Calculated properties

formula  symmetry  system  theory  remark  result
Re₂Al  I4/mmm, tetragonal  -  DFT-PBEsol  -  D(E) averaged from about 0.4 eV below to about 0.4 eV above EF 0.430 states/eV per atom
ε-Au₃In  -  tin-for-indium substitution (Sn(In)), 12.5% Sn  DFT-r2SCAN  -  D(E) averaged from about 0.4 eV below to about 0.4 eV above EF 0.278 states/eV per atom
Li₂Sr  Fd-3m, cubic  lanthanum-for-strontium substitution (La(Sr)), 1 in 16  DFT (LDA)  -  D(E) averaged from about 0.4 eV below to about 0.4 eV above EF 0.843 states/eV per atom
WTi₃O₈  Cmmm, orthorhombic  -  PBEsol+U  doubtful  D(E) averaged from about 0.4 eV below to about 0.4 eV above EF 0.300 states/eV per atom; spin polarisation of the electronic states near the Fermi level 41.03 %
Hf₃ZrTi₂N₆  P-1, triclinic  -  DFT-r2SCAN  -  D(E) averaged from about 0.4 eV below to about 0.4 eV above EF 0.367 states/eV per atom
Be₂Si₂As₃P  Pm, monoclinic  antimony-for-silicon substitution (Sb(Si)) (next to 2 As and 2 P), 1 in 8  RPBE  -  D(E) averaged from about 0.4 eV below to about 0.4 eV above EF 0.103 states/eV per atom
Co₃NiSi₈  I4/mmm, tetragonal  neutral missing cobalt atom (v(Co)) (site 1 of 2), 24-atom cell  DFT-PBE  -  D(E) averaged from about 0.4 eV below to about 0.4 eV above EF 0.246 states/eV per atom
SrLiFeO₃  P2/m, monoclinic  -  DFT-PBEsol  -  D(E) averaged from about 0.4 eV below to about 0.4 eV above EF 0.218 states/eV per atom; spin polarisation of the electronic states near the Fermi level -97.01 %; maximum site-projected spin moment 2.557 μ_B